Calculated properties

Q: What does r2SCAN give for trigonal HgZn$_5$Se$_2$Te$_4$ (P3m1)?
A: The calculated band gap E$_g$ is 0.34 eV.

Task: estimate the TASK result for tetragonal ordered RhIn$_{0.25}$Al$_{0.75}$ (P4/mmm) ((001) plane strained biaxially by -3%).
Answer: average DOS within approximately ±0.2 eV of the Fermi level 0.242 states/eV per atom